Computed values

* silicon-I, Cl_Si, charge 0, spin 1/2, about C1 symmetry, nucleus: Cl with 1 Si at 2.15 Å, part of the defect, 3.02 Å from the atom with the most spin: hybrid DFT (HSE06) (remark: may be spin-contaminated; the isotropic part lacks core polarization; in a test radical the isotropic part was over 25% off the all-electron value) ³⁵Cl isotropic hyperfine coupling constant 18.6 MHz, b(³⁵Cl) (with A∥ = a + 2b) 6.17 MHz
* monoclinic zirconia (P21/c, #14), (Al_Zr + Cl_O) complex, charge -1, spin 1/2, on the O site with 3 Zr at a mean 2.09 Å, about C1 symmetry, nucleus: Cl with 1 Al at 2.33 Å and 2 Zr at 2.52 to 2.53 Å, part of the defect, 2.52 Å from the atom with the most spin: r2SCAN on HSE06 geometries (remark: the isotropic part lacks core polarization; in a test radical the isotropic part was over 25% off the all-electron value) ³⁵Cl isotropic hyperfine coupling constant 0.07 MHz, b(³⁵Cl) (with A∥ = a + 2b) 0.54 MHz
* 4H-silicon carbide, (Cl_C + Ti_Si) complex, 4H polytype, charge 0, spin 1/2, on the quasi-cubic site of C and the quasi-cubic site of Si, about Cs symmetry, nucleus: Cl with 2 Si at 2.22 to 2.24 Å and 1 Ti at 2.41 Å, part of the defect, 2.41 Å from the atom with the most spin: DD-PBE0 on HSE06 geometries (remark: the ground state is unsure; the isotropic part lacks core polarization) ³⁵Cl isotropic hyperfine coupling constant -4.59 MHz, b(³⁵Cl) (with A∥ = a + 2b) -0.63 MHz